DFT results

| Crystal | Symmetry | Case | Method | Result |
|---|---|---|---|---|
| CdGaSbTe | R3m | - | HSE06+D3 | V/N 30.3 Å³ per atom |
| Ti11O18 | P1 | (120) surface | DFT (r2SCAN) | surface energy γ 1.29 J/m2 |
| Mg4Te3S | Pmm2 | (010) surface | the study of adsorption in HSE06+D4 (starting from r2SCAN+rVV10's structures) | ΔE_ads(CO) at the HSE06-D4 level -0.44 eV |
| ErCoGa | Pnma | (101) facet | DFT (r2SCAN) | r2SCAN molecular adsorption energy of NH3 -1.06 eV |